DFT results

formula; space group; functional; largest spin moment on one atom [μB]
BaCuNiF6; C2; MS2; 1.771
Na2SrMnP2O8; P-3m1; GGA-PBEsol; 4.475